| formula | symmetry | functional | result |
|---|---|---|---|
| intermetallic FeRhPt2 | Cmmm | r2SCAN | Fe local moment 3.43 Bohr magnetons; Rh local moment 0.64 Bohr magnetons; Pt local moment 0.37 Bohr magnetons |
| Ba2MnAlTe5 | Cmc21 | r²SCAN+rVV10 | Mn local moment 4.19 Bohr magnetons |
| KGdThTe6 | Amm2 | r²SCAN+rVV10 | Gd local moment 7.05 Bohr magnetons |
| intermetallic SrCa2Au | Pnma | r2SCAN | Sr local moment 0.04 Bohr magnetons |
| lead europium iodide PbEuI4 | P2/m | r²SCAN+rVV10 | Eu local moment 6.93 Bohr magnetons |
| intermetallic UMnAl2 | Cmcm | r2SCAN | U local moment 1.15 Bohr magnetons; Mn local moment -0.75 Bohr magnetons |
| intermetallic Co4NiRhIr2 | P4/mmm | r2SCAN | Co local moment 2.20 Bohr magnetons; Ni local moment 0.86 Bohr magnetons; Rh local moment 0.84 Bohr magnetons |
| intermetallic Ni7Pd | P-6m2 | r2SCAN | Pd local moment 0.27 Bohr magnetons |